Computed values

bare Ge(100), with buckled dimers (p(2×2)), reaction H2S → SH* + H* (dissociative adsorption), 1.28 nm² cell; r2SCAN+rVV10 (remark: not checked against measurements); adsorption energy before reaction (negative if bound): -0.79 eV; overall reaction energy, from the separated reactants to the product: -1.54 eV; energy of reaction from isolated reactants to product, at the best site identified: -1.75 eV
OH-terminated α-cristobalite SiO$_2$(101) with 4.9 OH nm⁻² as single silanols, reaction La-O-H* + Sn(NMe2)4 → La-O-Sn(NMe2)3* + HNMe2 (next cycle's ligand exchange; following O-H* + LaCp3 → O-La(C5H5)2* + CpH and then O-La(C5H5)2* + H2O → O-La(C5H5)(OH)* + CpH and then O-La(C5H5)(OH)* + H2O → O-La(OH)2* + CpH; the grafted La is bonded to two O and two OH of the surface), cell area 1.63 nm²; HSE06-D3(BJ)//r2SCAN+rVV10 (remark: not checked against measurements; the reference surface relaxed to a lower form; the starting fragment isn't quite the equation's); reactant adsorption energy (negative if bound): -1.79 eV; ΔE from infinitely separated reactants to infinitely separated products: -1.28 eV; reaction energy from isolated reactants to adsorbed products (before desorption): -2.06 eV; energy required to desorb the gaseous product: 0.78 eV
bare GaAs(110), reaction WF6 → WF5* + F* (dissociative adsorption), 1.35 nm² cell; RPBE//r2SCAN+rVV10 (remark: not checked against measurements); adsorption energy before reaction (negative if bound): 0.60 eV; overall reaction energy, from the separated reactants to the product: 0.61 eV
adsorbate-free Si(001)-(2 × 1), reaction Al(CH3)3(g) → Al(CH3)2* + CH3* (dissociative adsorption; the two halves go to neighbouring atoms of two dimers in one row) at whichever two nearby dimer atoms give the lowest path (bare Si and bare Si), cell area 2.36 nm²; RPBE//r2SCAN+rVV10 (remark: not checked against measurements); reactant adsorption energy (negative if bound): -0.11 eV; ΔE$_r$ (separated reactants → product) at the best site found: -1.64 eV
bare monoclinic HfO2(-111), reaction SiH4 → SiH3* + H* (dissociative adsorption), 1.31 nm² cell; r2SCAN+rVV10 (remark: not checked against measurements); reactant adsorption energy (negative if bound): -0.81 eV; ΔE from reactants at infinite separation to product: -0.82 eV; ΔE$_r$ (separated reactants → product) at the best site found: -0.93 eV
clean anatase TiO$_2$(101), ligand transfer O* + CF4 → O-CF3* + F*, which hands F to a top Ti atom (originally bonded to 5 O), 1.55 nm² supercell; ωB97M-V//r2SCAN+rVV10 (remark: not checked against measurements); adsorption energy before reaction (negative if bound): -0.30 eV; reaction energy ΔE$_r$ from the isolated reactants to the product: -1.35 eV
otherwise adsorbate-free GaSb(110) surface, reaction AsH3(g) + CH3* → AsH2* + CH4(g) (exchange with a surface group; the molecule's H atom bonds to the surface group's C atom, and the rest of the molecule stays on the surface) at a surface Ga atom, H on an adjacent Sb, 1.58 nm² surface cell; ωB97M-V//r2SCAN+rVV10 (remark: not checked against measurements); adsorption energy before reaction (negative if bound): -0.73 eV; reaction energy after desorption of the gaseous product, relative to the separated reactants: -0.90 eV; reaction energy from separated reactants to adsorbed products, before desorption: -1.16 eV; ΔE$_{des}$ of the gaseous product: 0.26 eV
(0001)-oriented β-Si$_3$N$_4$ capped with Cl and NH at respective areal densities of 6.0 and 6.0 per nm², etch step (*N)2SiCl2 + HCl(g) → (*N)SiCl3 + *NH (HCl breaking the Si-N back bond; once the site has reacted with 1 HCl; the site also has a dative bond to *NH2), cell area 1.50 nm²; HSE06-D3(BJ)//r2SCAN+rVV10 (remark: not checked against measurements); reactant adsorption energy (negative if bound): -0.12 eV
wurtzite-phase ZnO (10$\bar{1}$0) surface without adsorbates, etch step CF3I(g) → CF3 (on 1 O) + I (on 2 Zn) (CF3I breaking its C-I bond), cell area 1.34 nm²; r2SCAN+rVV10 (remark: not checked against measurements); reactant adsorption energy (negative if bound): -0.92 eV; energy of the product state with respect to the non-interacting reactants: -3.09 eV
InF$_3$(01$\bar{1}$2), ligand transfer F* + AlCl(CH3)2 → Cl* + AlF(CH3)2, which hands Cl to a top In atom (originally bonded to 6 F; already with 1 Cl in place of as many F), 1.17 nm² supercell; r2SCAN+rVV10 (remark: not checked against measurements); adsorption energy before reaction (negative if bound): -2.17 eV
α-Al$_2$O$_3$(0001) hydroxylated to 15.3 bridging OH/nm², reaction O-H* + B(OEt)3 → O-B(OEt)2* + EtOH (first ligand exchange), cell area 1.37 nm²; RPBE//r2SCAN+rVV10 (remark: not checked against measurements); reactant adsorption energy (negative if bound): 0.40 eV; ΔE from infinitely separated reactants to infinitely separated products: 0.55 eV; reaction energy from isolated reactants to adsorbed products (before desorption): 0.50 eV; energy required to desorb the gaseous product: 0.04 eV
fivefold site on the (01$\bar{1}$2) surface of GaF$_3$, ligand transfer F* + GeCl4 → Cl* + GeFCl3, which hands Cl to a top Ga atom (originally bonded to 5 F), 2.01 nm² supercell; RPBE//r2SCAN+rVV10 (remark: not checked against measurements); adsorption energy before reaction (negative if bound): 0.42 eV; reaction energy from the separated reactants to the adsorbed products, before desorption: 0.84 eV
(10$\bar{1}$0) face of GaN with one F adsorbed on each topmost Ga site and one H on each topmost N site, etch step *GaF + HCl(g) → *GaF-Cl + H (on 1 N) (HCl splitting its H-Cl bond), cell area 0.99 nm²; HSE06-D3(BJ)//r2SCAN+rVV10 (remark: not checked against measurements); reactant adsorption energy (negative if bound): -0.46 eV; energy of the product state with respect to the non-interacting reactants: 0.42 eV
hydroxylated (001) surface of monoclinic ZrO$_2$, bearing 7.5 bridging OH groups per square nanometre, reaction O-H* + Ta(NtBu)(NEt2)3 → O-Ta(NtBu)(NEt2)2* + HNEt2 (first ligand exchange), 1.07 nm² supercell; HSE06-D3(BJ)//r2SCAN+rVV10 (remark: not checked against measurements); adsorption energy before reaction (negative if bound): -1.88 eV; reaction energy after desorption of the gaseous product, relative to the separated reactants: -1.29 eV; overall reaction energy at the best site found, separated reactants to separated products: -2.78 eV; reaction energy from separated reactants to adsorbed products, before desorption: -2.06 eV; ΔE$_{des}$ of the gaseous product: 0.77 eV
fluorinated bixbyite In$_2$O$_3$(111), F areal density 3.4 × 10¹⁴ cm⁻², ligand transfer F* + AlCl(CH3)2 → CH3* + AlFCl(CH3), which hands CH3 to a top In atom (originally bonded to 3 O and 3 F; already with 1 CH3 in place of as many F), 1.78 nm² supercell; ωB97M-V//r2SCAN+rVV10 (remark: not checked against measurements; the reagent may bind far more strongly at the surface's O); adsorption energy before reaction (negative if bound): -2.37 eV
(2×1)-reconstructed Si$_{0.5}$Ge$_{0.5}$(100) surface with each dimer atom terminated by one fluorine atom, etch step F2(g) → F (on a further Si) + F (on the site's own Si), with the surface's Ge-Si and Si-Ge parted (the first reaction of F2 near the Si-Si back bond of (*Ge)(*Si)SiF2; once the site has reacted with 1 F2), at a site with one Si that starts bonded to F at 1.59, F at 1.59, Si at 2.34 and Ge at 2.38 Å, 1.22 nm² cell; RPBE//r2SCAN+rVV10 (remark: not checked against measurements; one random arrangement of the alloy); reactant adsorption energy (negative if bound): 0.18 eV; energy of the product state with respect to the non-interacting reactants: -6.09 eV